formula & symmetry & case & theory & result \\
\hline
orthorhombic GaAlB2N4 & Amm2, No. 38 & +2% [100] uniaxial strain & SevenNet-l3i5+D3(BJ) (machine-learned potential) & volume 8.4 Å³ per atom \\
rhombohedral ordered CdS0.5Se0.5 & R3m, No. 160 & - & DFT (PBEsol) & lowest optical phonon at the zone centre (negative if imaginary) 36.48 cm⁻¹ \\
RuCoPtSi6 & P3m1 & +2.25% shear strain between [1-100] and [0001] & DFT (PBE) & density of states within about 0.2 eV of the Fermi level 0.382 states/eV per atom \\
HfSi7C8 & P3m1 & - & DFT (PBE) & calculated smallest direct gap 1.272 eV \\